- tetragonal La2Ni2O5 (lanthanum nickel oxide) in P42/m: DFT-PBE volumetric mass density 6.56 g/cm^3, formation energy with respect to competing phases 5 meV/atom, cohesive energy 6.00 eV per atom
- Fe2O3 in Cmc21: r2SCAN+U volumetric mass density 3.33 g/cm^3; vs lab value: Fe2O3 (α (hematite), R-3c): density = 5.26 g/cm³
- tetragonal CaBi2HgO4 (calcium bismuth mercury oxide) in P4/mmm: r2SCAN+rVV10 volumetric mass density 8.29 g/cm^3, formation energy with respect to competing phases 54 meV/atom, cohesive energy 4.06 eV per atom
- hexagonal sodium hexafluorohafnate (Na2HfF6) in P-62m: DFT-r2SCAN volumetric mass density 5.63 g/cm^3, formation energy with respect to competing phases 19 meV/atom, cohesive energy 5.17 eV per atom